First-principles data

Compound  Case  Functional  Remark  Thermochemical threshold at 0 K [eV]
gas-phase dissociative electron attachment e⁻ + Co(acac) → Co + acac⁻  acac: acetylacetonato  PBE0-D3(BJ)//ωB97X-D3(BJ)  not checked against measurements  0.98
GaH⁺ formation from gas-phase GaHBr (e⁻ + GaHBr → GaH⁺ + Br + 2e⁻)  -  B2GP-PLYP-D3(BJ)//ωB97X-D3(BJ)  not checked against measurements  10.75
SiO⁺ formation from gas-phase SiO2 (e⁻ + SiO2 → SiO⁺ + O + 2e⁻)  -  ωB97M-V//ωB97X-D3(BJ)  not checked against measurements  15.74
gas-phase dissociative electron attachment e⁻ + Si(tBu)Cl2 → SiCl2 + tBu⁻  -  PBE0-D3(BJ)//ωB97X-D3(BJ)  not checked against measurements  1.99